Crystal; Case; Theory; Remark; Shortest edge of the pseudocubic cell [Å]; Middle edge of the pseudocubic cell [Å]; Longest edge of the pseudocubic cell [Å]
monoclinic (P21/c) HfO2 with Y on 3.12% of cation sites and H on 1.56% of anion sites; unstressed, disorder represented by a single Hf31YO63H quasirandom cell; r²SCAN; not checked against measurements; 5.125; 5.183; 5.303
orthorhombic antipolar ZrO2 (space group No. 61, Pbca) containing beryllium on 3.12% of its cation sites and charge-balancing oxygen vacancies on 1.56% of its O sites; Zr31BeO63 SQS supercell, one configuration, matched to the polar phase's (001) plane at 0% biaxial strain, own lowest-energy orientation; r2SCAN+rVV10; not checked against measurements; 5.024; 5.077; 5.270
orthorhombic antipolar ZrO2 (space group No. 61, Pbca) containing terbium on 18.8% of its cation sites and charge-balancing oxygen vacancies on 4.69% of its O sites; unstressed, disorder represented by a single Zr26Tb6O61 quasirandom cell; r2SCAN+rVV10; "not checked against measurements; the antipolar phase is strongly distorted; a more distorted form of the stress-free antipolar phase is lower"; 5.106; 5.166; 5.265
antipolar orthorhombic (Pbca) HfO2 with Se on 3.12% of the anion sites; stress-free, Hf32O62Se2 cell; r²SCAN; not checked against measurements; 5.055; 5.094; 5.274
monoclinic (P21/c) ZrO2 with Ca on 6.25% of the cation sites and Ta on 12.5% of the cation sites; stress-free, one quasi-random Zr26Ta4Ca2O64 cell; LDA; not checked against measurements; 5.081; 5.174; 5.227
orthorhombic antipolar HfO2 (space group No. 61, Pbca) containing lanthanum on 6.25% of its cation sites and charge-balancing oxygen vacancies on 1.56% of its O sites; Hf30La2O63 SQS supercell, one configuration, matched to the polar phase's (001) plane at -1% biaxial strain, own lowest-energy orientation; r2SCAN+rVV10; not checked against measurements; 4.993; 5.116; 5.211
m-phase Hf0.5Zr0.5O2 (P21/c) containing calcium at 3.12% and tantalum at 6.25% of all cations; unstressed, disorder represented by a single Zr15Hf14Ta2CaO64 quasirandom cell; HSE06; not checked against measurements; 5.136; 5.186; 5.311
antipolar orthorhombic (Pbca) Hf0.5Zr0.5O2 with Mg on 6.25% of the cation sites and compensating vacancies on 3.12% of the O sites; clamped to the polar phase's (001) plane at -2% biaxial strain, in its own lowest orientation, one quasi-random Hf15Zr15Mg2O62 cell; LDA; not checked against measurements; 4.902; 5.063; 5.173
orthorhombic antipolar ZrO2 (space group No. 61, Pbca) containing lanthanum on 6.25% of its cation sites and charge-balancing oxygen vacancies on 1.56% of its O sites; Zr30La2O63 SQS supercell, one configuration, matched to the polar phase's (111) plane at +1% biaxial strain, own lowest-energy orientation; r²SCAN; not checked against measurements; 5.100; 5.157; 5.321
polar orthorhombic ZrO2 (space group Pca2₁); film constrained in plane to the (011) net of the polar phase, biaxially strained by +2%, in its own energetically favored orientation; r²SCAN; not checked against measurements; 5.079; 5.117; 5.392
tetragonal P42/nmc ZrO2 co-doped with La on 3.12% of cation sites and H on 1.56% of anion sites; unstressed, disorder represented by a single Zr31LaO63H quasirandom cell; HSE06; not checked against measurements; 5.093; 5.093; 5.221
tetragonal Hf0.5Zr0.5O2:La,Mo (P42/nmc, 12.5% La and 6.25% Mo relative to all cations); unstressed, disorder represented by a single Hf13Zr13La4Mo2O64 quasirandom cell; r2SCAN+rVV10; "not checked against measurements; the tetragonal cell is distorted, and is tetragonal only on average"; 5.146; 5.152; 5.314